Simulation summary

| formula | system | theory | remark | result |
|---|---|---|---|---|
| Mo vacancy near the interface of amorphous SiO2 on monolayer MoS2 | 3.1 Å into monolayer MoS2 from interface 2, site bonded to 6 S | HSE06+D3(BJ) | one site in one model; the carrier is trapped on other atoms nearby; this method missed its lab check | A_iso(95Mo) of the atom with the highest spin population, q = 0 26.2 MHz |
| Hf on Mo's site near the interface of amorphous HfO2 on monolayer MoS2 | 3.0 Å into the monolayer MoS2 from interface 2, at a site bonded to 6 S | HSE06+D3(BJ) | one site in one model; this method missed its lab check | A_iso(95Mo) of the atom with the highest spin population, q = -1 17.2 MHz |